Compound	Symmetry	System	Functional	Remark	Result
Co₂Ni	#141	-	PBEsol+SOC	-	magnetic moment 1.28 μB per atom
beta-B₃Si	-	substitutional Se on the Si site (SeSi) (site 1 of 2), 1/16 substitution	HSE06	doubtful: the cell isn't fully relaxed	substitution energy 0.34 eV
Al₂CrIr	#225	(110) slab, film 8.5 angstroms in thickness	PET-OMat-S (machine-learned potential)	-	surface energy 1.62 J/m²
AsScTeY	#160	-	optPBE-vdW	-	density of states within about 0.2 eV of the Fermi level 0.562 states/eV per atom; mean Fermi velocity 3.372 10⁵ m/s
Ir2PtAl2Co	I4/mmm	-	PBEsol	-	bulk modulus 238 GPa
Hf₂S₄Se₂Sn	#8	nanosheet, 2-layer	r2SCAN+D3(BJ)	doubtful	ionization energy 6.35 eV
OPb₂Ti₆	#164	substitutional Mn on the Pb site (MnPb), 1/6 substitution	LDA	doubtful: it includes the strain energy of another functional's geometry	substitution energy 1.30 eV
AgInMgSe₃	#8	-	PET-OMat-S (machine-learned potential)	-	volume 28.3 Å³ per atom
Cu₂La₃	#139	(101) slab, film 10.7 angstroms in thickness	MACE-MPA-0 (machine-learned potential)	-	surface energy 0.84 J/m²
ZrTiCoPd	P4mm	(110) surface, 6.3 Å film	HISS	-	work function 3.73 eV
C₁₂Ca	#191	-	r2SCAN+D3(BJ)	-	lattice constant a 4.291 Å; density 2.503 g/cm³; mean distance to the nearest neighbour 1.524 Å
CeIrO₆Sr₂	#14	neutral Ce-site vacancy (VCe), calculated in a cell of 40 atoms	PBEsol	doubtful	density of states within about 0.4 eV of the Fermi level 0.356 states/eV per atom; spin polarisation near the Fermi level -30.41 %; net spin moment of the cell 3.994 μB
GeNbSc	#139	neutral Sc-site vacancy (VSc), 30-atom supercell, referenced to the pure elements	PBEsol	-	formation energy 3.46 eV
Co₃Ti₅	#193	neutral Ti-site vacancy (VTi) (8-fold site), Co-rich environment, 32 atoms per supercell	r2SCAN+rVV10	-	formation energy 1.19 eV
Pt6CuIn	P4/mmm	neutral Pt vacancy (next to 4 Cu and 8 Pt), 32-atom cell	HSE06	doubtful: the average over energy may be far from the value at the Fermi level itself, and can even change the other way	density of states within about 0.4 eV of the Fermi level 0.585 states/eV per atom
Zr6Si2O15F	P1	close pair	HSE03	doubtful: it includes the strain energy of another functional's geometry	interaction energy of the pair (negative for attraction) 0.003 eV